Simulation summary

HSE06 predicts that CaZn2SSe2 (I-4m2, #119) has an E_form of -1.17 eV atom⁻¹. r2SCAN+rVV10 predicts that AsPO4 (Cmcm, #63) has an E_form of -1.82 eV atom⁻¹. PBEsol gives CaFeCoP2 (I-4m2) an E_form of -0.96 eV atom⁻¹. rev-vdW-DF2 predicts that Rb2AuCuTe2 (C2/m) has an E_form of -0.62 eV atom⁻¹.